DFT results

ZnSiAsP (space group I212121) was studied in r2SCANh, where its computed energy band gap equals 1.89 eV.
Within DFT-r2SCAN, Hf2TcRh (space group P4/mmm) is found to have a ΔHf of -0.84 eV per atom.
Within DFT-r2SCAN, GdAuGa2 (space group Cmcm) is found to have a ΔHf of -0.70 eV per atom.
EuY2O4 (space group Fd-3m) was studied in DFT-HSE06, where its computed Eg^dir equals 2.27 eV.